First-principles data

CCSD(T) embedded in RPA+ gives Ge migration by the vacancy mechanism in InP (zinc-blende, on In's site, paired with a vacancy of In, charge -2) (remark: The region's orbitals weren't clearly set apart from the rest in both structures, so the two regions may not be alike; this method missed its lab check) a migration barrier (in all three dimensions) of 2.63 eV. DFT-r2SCAN gives a (001) slab of YPdGa₂Al₄ (space group P4/mmm) (a half-occupied layer of Y termination above Ga) a work function of 3.56 eV. DFT-HSE06 predicts that niobium substituting for zirconium in SrZr(PO₄)₂ (space group P-1) has a transition level above valence band (+1/0) of 3.17 eV, a transition level below conduction band (+1/0) of 2.92 eV, a transition level above valence band (0/-1) of 4.61 eV and a transition level below conduction band (0/-1) of 1.49 eV. DFT-r2SCAN gives a neutral Sn vacancy in chalcopyrite ZnSnN2 (space group I-42d) (Sn-rich) a formation energy of 4.90 eV. r²SCAN+rVV10 with HSE06 band edges predicts that a selenium antisite on the indium site in indium(III) selenide (space group Cc) (4a (0.03, 0.26, 0.5), allowed μ_i giving the lowest defect ΔH_f) (remark: further charges may be stable) has a formation energy with Fermi level at valence band top (charge +3) of 0.78 eV, a formation energy with Fermi level at valence band top (charge +2) of 0.93 eV, a formation energy with Fermi level at valence band top (charge +1) of 0.94 eV, a formation energy with Fermi level at valence band top (charge 0) of 1.20 eV and a formation energy with Fermi level at valence band top (charge -1) of 1.88 eV. r²SCAN+rVV10 predicts that a neutral vacancy on the zinc sublattice in HgZn₂Se₃ (space group Cc) (lattice site 4a (0.0 0.42 0.0), μ_Zn at the Zn-rich limit) has a unrelaxed formation energy of 3.66 eV and a change of net moment of 0.0 μB. r²SCAN+rVV10 predicts that niobium dioxide chloride (space group Pnma) has a layer thickness between outermost nuclei of 6.68 Å, a layer spacing in the crystal of 9.09 Å and a shortest contact between layers of 3.60 Å. DFT-HSE06 predicts that zirconium substituting for hafnium neighboring strontium substituting for hafnium in monoclinic hafnium oxide has a binding energy (positive if they attract) (Fermi level at mid-gap) of 0.05 eV and a binding energy (positive if they attract) (Fermi level at the conduction band's bottom) of -0.06 eV. r²SCAN+U+rVV10 predicts that Tl3Ni2F7 (space group Cmmm) has an exfoliation energy of 21.6 meV/Å², an exfoliation energy of 29 meV/atom and an exfoliation energy from a better stacking of 26.8 meV/Å². DFT-r2SCAN predicts that interstitial silicon (Siᵢ) diffusion in zinc telluride (net charge 0) has a migration barrier (in all three dimensions) of 0.70 eV. r²SCAN with HSE06 band edges predicts that lithium substituting for strontium in scheelite-type strontium molybdate (at the chemical potential limit most favorable to the defect) has a formation energy with Fermi level in mid gap of 0.93 eV. r²SCAN with HSE06 band edges gives Li on Cd's site in Cd3SiO5 (space group P4/nmm) (site 4d at 0 0 0) (remark: further charges may be stable) a zero phonon line (electron capture at charge 0) of 1.55 eV, a relaxation energy (electron capture at charge 0) of 1.14 eV, a mean phonon energy (electron capture at charge 0) of 35 meV, a lower bound on the Huang Rhys factor (electron capture at charge 0) of 32.3 and a classical barrier to nonradiative capture (electron capture at charge 0) of 0.04 eV.